DFT results

With rev-vdW-DF2, we obtain for CH3NH2* → CH3* + NH2* on Si-terminated IrSi(011) (b < a < c) (remark: this method missed its lab check) an activation barrier from the adsorbed reactant of 1.86 eV and an energy of the transition state relative to the gas-phase reactant of 0.29 eV.
Calculations on the reaction Ti(CH3)2Cp2* → Ti(CH3)Cp2* + CH3* on Si-terminated C54-TiSi2(111) precovered with 8.8 Si per nm² (cell cross-section 1.82 nm^2) with RPBE//rev-vdW-DF2 (remark: a pose with a barely broken bond is lower; an adsorbed state may be short-lived; the search may have missed a lower arrangement of the layer; the reactant is unbound in this method, so this means little) yield an activation barrier from the adsorbed reactant of 0.06 eV.